Compound  Symmetry  Case  Theory  Largest lasting moment of a d shell in the paramagnet [μB]  Largest instantaneous moment of a d shell [μB]
MnNi$_{3}$S$_{4}$  P$\bar{4}$3m, No. 215  Se dopant on a S site, site fraction 1/16  PBEsol+DMFT  0.189  2.036